Q: What does GGA-PBEsol give for Ga10AlInP10As2 (space group #1)?
A: The density is 4.255 g/cm³, the mean distance to the nearest neighbour is 2.317 Å, the lattice constant a is 7.766 Å, the lattice constant b is 7.874 Å, the lattice constant c is 10.28 Å and the mean distance from Al to its 4 nearest neighbours is 2.414 Å.

Q: What does rev-vdW-DF2 give for HfWMo2SeTe7 (space group #6)?
A: The density is 8.235 g/cm³, the mean distance to the nearest neighbour is 2.709 Å, the lattice constant a is 6.222 Å, the lattice constant b is 3.573 Å, the lattice constant c is 13.84 Å and the β of the conventional cell is 90.11 °.

Task: estimate the GGA-PBEsol result for Sr2AlTaO6 (space group P4/mcc).
Answer: density 6.702 g/cm³, mean distance to the nearest neighbour 2.086 Å, lattice constant a 5.472 Å, lattice constant c 7.929 Å and mean distance from Al to its 6 nearest neighbours 1.941 Å

Task: estimate the GGA-PBE result for LiTaO3 (space group C2/m).
Answer: density 6.282 g/cm³, mean distance to the nearest neighbour 1.994 Å, lattice constant a 5.110 Å, lattice constant b 9.684 Å, lattice constant c 5.142 Å and β of the conventional cell 101.4 °
Experimentally, LiTaO3 (trigonal, R3c) has a density of 7.45 g/cm³ (single crystal, 298 K).